DFT results

formula; case; method; remark; centre-of-mass distance to the sheet's mid-plane [angstrom]; COM-to-defect-center distance projected onto the sheet plane [angstrom]; Bader charge of the molecule's atoms together [e]; shortest interatomic distance between the molecule's oxygen and the sheet's sulfur [angstrom]; shortest interatomic distance between the molecule's oxygen and the sheet's molybdenum [angstrom]; O-O distance between the molecule's formerly bonded atoms [Å]
one O2 molecule on free-standing monolayer 1H-MoS2 with one Mo vacancy; dissociated and chemisorbed; r²SCAN+rVV10; one such state, which may not be the lowest; 1.24; 1.07; -2.11; 1.48; 2.12; 2.896